DFT results

[GGA-PBEsol] PbGe₅ (space group C2/m), uniaxially strained by +1.5% along [100]: density of states within about 0.4 eV of the Fermi level = 0.211 states/eV per atom, uniaxial stress, positive in tension = 1.174 GPa
[BLYP] Ti4Hf4CN7 (space group Amm2): density of states within about 0.4 eV of the Fermi level = 0.350 states/eV per atom
[GGA-PBEsol] Sn₂Si₄C₅Ge (space group P3m1), (101̄0) in-plane biaxial strain of +1.2%: density of states within about 0.4 eV of the Fermi level = 0.155 states/eV per atom, energy relative to the unstrained cell = 3.523 meV/atom, mean in-plane stress, positive in tension = 3.524 GPa
[r2SCAN+D3(BJ)] TaSnPt₂S₈ (space group P2/m), constrained to the TaSnPt₂Se₈ lattice: density of states within about 0.4 eV of the Fermi level = 0.481 states/eV per atom
[LDA] CuGe₂Zn₃O₆ (space group P4mm) (remark: doubtful): density of states within about 0.4 eV of the Fermi level = 0.161 states/eV per atom
[r2SCAN+rVV10] NbReS₂Te₂ (space group Pmn2₁), (001) in-plane biaxial strain of +1.2%: density of states within about 0.4 eV of the Fermi level = 0.350 states/eV per atom
[r²SCAN] SnMo₂ReS₈ (space group P3m1): density of states within about 0.4 eV of the Fermi level = 0.229 states/eV per atom
[r²SCAN] Hf₃CN₂ (space group P6₃22): density of states within about 0.4 eV of the Fermi level = 0.251 states/eV per atom
[revTPSS] cobalt pentlandite (Co₉S₈): density of states within about 0.4 eV of the Fermi level = 0.425 states/eV per atom
[GGA-PBEsol] HfZrTiN3 (space group C2): density of states within about 0.4 eV of the Fermi level = 0.377 states/eV per atom
[vdW-DF-C09] MnFe2Pd3Ni6 (space group Pmm2), +1.6% biaxial strain in the (001) plane: density of states within about 0.4 eV of the Fermi level = 0.823 states/eV per atom, spin polarisation near the Fermi level = -42.35 %, largest spin moment on one atom = 3.381 μB
[LDA] HfWO4 (space group P21/c), +0.5% uniaxial strain along [010]: density of states within about 0.4 eV of the Fermi level = 0.554 states/eV per atom, energy relative to the unstrained cell = 0.074 meV/atom, uniaxial stress, positive in tension = 0.532 GPa
[LDA] Al₂Co (space group P4/mmm): density of states within about 0.4 eV of the Fermi level = 0.433 states/eV per atom, shear modulus (Hill average) = 85.26 GPa, Young's modulus (Hill average) = 212.8 GPa, highest zone-centre vibration of the computed cell = 432.8 cm⁻¹, Poisson's ratio (Hill average) = 0.248, longitudinal speed of sound in a polycrystal = 7.596 km/s
[AM05] Zr₅HfCN₅ (space group P3m1): density of states within about 0.4 eV of the Fermi level = 0.292 states/eV per atom
[LDA] Zr₂Sn₂SSe₇ (space group Cm), (100) plane strained biaxially by -4.5%, remaining dimensions unchanged: density of states within about 0.4 eV of the Fermi level = 0.241 states/eV per atom
[r²SCAN] MoSi₇C₈ (space group R3m), +1% strain along the [0001] axis, no transverse cell relaxation: density of states within about 0.4 eV of the Fermi level = 0.116 states/eV per atom, energy relative to the unstrained cell = 1.801 meV/atom, uniaxial stress, positive in tension = 5.379 GPa